compound	space group	case	method	remark	TO(Γ) frequency [cm-1]	measured
beta-GaN	-	-	r2SCANh	-	555	zone-centre TO phonon 554 cm⁻¹ (zincblende, Raman)
Cr2O3	R-3c	-	PBEsol+U, on the crystal relaxed again in that	the highest polar mode's	611	-
chalcopyrite AgGaS2	I-42d	-	r2SCAN+D4	the highest polar mode's	367	-
chalcopyrite CdSiP2	-	-	HSE06 hybrid DFT	the highest polar mode's	490	-
zinc-blende CuCl	No. 216	-	revPBE+D3	-	170	zone-centre TO phonon 165 cm⁻¹ (γ)
K3YF6	P21/c	-	revPBE	the highest polar mode's	372	-
rock-salt SrO	Fm-3m	-	MS2	-	224	zone-centre TO phonon 7.02 THz, or 234 cm⁻¹ (rock salt, 300 K, inelastic neutron scattering)
galena (PbS)	No. 225	-	vdW-DF3-opt2	-	69.2	zone-centre TO phonon 67 cm⁻¹ (NaCl type, 77 K)
CdI2-type ZrSe2	-	-	r2SCAN+D4	the highest polar mode's	251	-
zinc-blende AlP	F-43m	-	LAK	-	446	zone-centre TO phonon 13.2 THz, or 440.3 cm⁻¹
cubic ZrO2	Fm-3m	-	rVV10	-	230	zone-centre TO phonon 354 cm⁻¹ (fluorite)
rock-salt TmTe	-	valence configuration includes 4f	HSE06 hybrid DFT	-	101	zone-centre TO phonon 115 cm⁻¹ (IR reflectivity)
cubic BAs	No. 216	-	DFT-LDA	-	701	zone-centre TO phonon 704 cm⁻¹ (zincblende, 11B-dominated mode in natural-isotope BAs, no LO-TO splitting observed, Raman spectroscopy)
antifluorite Mg2Si	-	-	HSE06+D3	-	308	zone-centre TO phonon 278 cm⁻¹ (infrared absorption maximum)
Na2Ti3O7	P21/m	-	r2SCAN+D3	the highest polar mode's	920	-
ZnTe	No. 216	-	PET-MAD, harmonic, on a structure that the potential relaxed and DFT didn't	-	180	zone-centre TO phonon 180 cm⁻¹ (zincblende, infrared absorption)